Computed values

Formula, Symmetry, Theory, Result
Hf₂Ba₅N₆, #2, DFT (r2SCAN), effective electron mass at 19° to the [11̄0] direction 0.50 m_e; electron effective mass at 22° from the normal to the bc plane 0.63 m_e; effective mass mn* for electrons 17° away from the c axis 0.67 m_e
MoTlF₆, #12, r²SCAN+U, effective electron mass in the a direction 12 m_e; electron effective mass along the b axis 13 m_e; conduction-band effective mass normal to the (001) plane 29 m_e
PdSe₂S₄Cl₂, #2, r²SCAN+rVV10, effective electron mass at 15° to the [11̄0] direction 0.73 m_e; me* (18° from c*) 5.1 m_e; effective electron mass at 29° to the [110] direction 11 m_e
KSrScCl6, P-31c, r²SCAN+rVV10, electron effective mass in the ab plane 28 m_e
Ti₆Cr₂O₁₅, #2, r²SCAN+U, effective electron mass along a direction 9° from [010] 0.89 m_e; electron mass 9° off the a-axis 4.5 m_e
FrKMnBr4, P21/m, r²SCAN+U+rVV10, electron effective mass along the b axis 0.37 m_e; effective electron mass at 10° to the [101] direction 0.39 m_e; effective electron mass at 18° to the [101̄] direction 0.44 m_e
SnFeF₄, #14, r²SCAN+U, electron effective mass at 4° from the normal to the bc plane 0.53 m_e; effective mass mn* for electrons 4° away from the c axis 0.70 m_e; electron effective mass along the b axis 0.71 m_e
In₃BiS₆, #11, r²SCAN+rVV10, electron effective mass along the b axis 0.38 m_e; electron mass 3° off the a-axis 0.55 m_e; me* (3° from c*) 0.93 m_e
C₁₈H₁₆Cl₂N₂O₂, #2, r²SCAN+rVV10, effective electron mass in the a direction 1.0 m_e; me* (2° from c*) 30 m_e
TlFe2Cl6, C2, r²SCAN+U+rVV10, c-axis electron effective mass 4.2 m_e
VKCl₃, #194, r²SCAN+U+rVV10, electron effective mass in the ab plane 4.3 m_e; c-axis electron effective mass 14 m_e
C3H9AlCl3P, P21/m, r²SCAN+rVV10, c-axis electron effective mass 0.84 m_e; electron effective mass along the b axis 2.0 m_e; electron effective mass perpendicular to the bc plane 4.8 m_e
Na₂CaMgP₂O₈, #14, DFT (r2SCAN), me* (15° from c*) 0.48 m_e; electron effective mass along the b axis 0.49 m_e; electron mass 15° off the a-axis 0.51 m_e
GePTe, #52, r²SCAN+rVV10, c-axis electron effective mass 0.48 m_e; effective electron mass in the a direction 0.54 m_e; electron effective mass along the b axis 2.0 m_e
WOI₃, #136, r²SCAN+U+rVV10, c-axis electron effective mass 0.31 m_e
C₁₃H₁₃F₃N₂O₂, #2, r²SCAN+rVV10, electron effective mass at 2° from the normal to the bc plane 32 m_e
InCs₂Sb, #38, r²SCAN+rVV10, effective electron mass in the a direction 0.61 m_e; electron effective mass along the b axis 0.74 m_e; c-axis electron effective mass 1.9 m_e
Au₂SiTe₃, #9, r²SCAN+rVV10, effective electron mass at 10° to the [101] direction 0.33 m_e; effective electron mass at 10° to the [101̄] direction 0.83 m_e; electron effective mass along the b axis 1.4 m_e
NpHgTl₂Cl₆, #146, r²SCAN+rVV10, electron effective mass in the ab plane 32 m_e
Ti13O22, P-1, r²SCAN+U, effective electron mass at 18° to the [111] direction 28 m_e; electron effective mass at 18° from the normal to the ac plane 34 m_e; effective electron mass at 13° to the [101̄] direction 47 m_e
LiKTeCl₆, #149, r²SCAN+rVV10, electron effective mass in the ab plane 2.1 m_e; c-axis electron effective mass 1.2 m_e
URbBr₅, #15, r²SCAN+U, effective electron mass in the a direction 19 m_e; electron effective mass along the b axis 41 m_e
hafnium monosulfide, #109, DFT (r2SCAN), electron effective mass in the ab plane 0.29 m_e; c-axis electron effective mass 0.52 m_e
YBaLiCl₆, #163, r²SCAN+rVV10, electron effective mass in the ab plane 3.0 m_e; c-axis electron effective mass 7.6 m_e
Bi₂Na₈Te, #71, r²SCAN+rVV10, effective electron mass in the a direction 0.087 m_e; electron effective mass along the b axis 0.087 m_e; c-axis electron effective mass 0.11 m_e
C₁₄H₁₂ClN₃OS, #2, r²SCAN+rVV10, effective electron mass at 5° to the [110] direction 1.7 m_e; me* (5° from c*) 3.0 m_e; effective electron mass at 7° to the [11̄0] direction 19 m_e
scheelite-type OsRbO₄, -, DFT (r2SCAN), electron effective mass in the ab plane 4.1 m_e
Ti₈NaO₁₃, #1, r²SCAN+U, electron effective mass along the b axis 2.9 m_e; effective electron mass at 24° to the [11̄1] direction 28 m_e; effective electron mass at 17° to the [101̄] direction 33 m_e
C₂₄H₂₆Cd₂N₄O₁₀, #2, r²SCAN+rVV10, effective electron mass along a direction 4° from [010] 3.4 m_e; electron mass 19° off the a-axis 19 m_e; me* (18° from c*) 31 m_e
Cr₂PdAg₂S₆, #12, DFT (r2SCAN), effective mass mn* for electrons 12° away from the c axis 0.97 m_e; electron effective mass at 12° from the normal to the bc plane 1.3 m_e; electron effective mass along the b axis 3.0 m_e
CdRbSbF₆, #143, DFT (r2SCAN), electron effective mass in the ab plane 3.1 m_e; c-axis electron effective mass 1.3 m_e
Y2MgMnO6, C2/m, r²SCAN+U, electron effective mass at 14° from the normal to the bc plane 5.3 m_e; electron effective mass along the b axis 5.9 m_e; effective mass mn* for electrons 14° away from the c axis 6.6 m_e